Simulation summary

Within TPSS, a (001)-oriented surface of galena (lead monosulfide) (11.8 Å film) (remark: doubtful: it includes the strain energy of another functional's geometry) is found to have a surface energy per unit area of 0.15 J/m^2.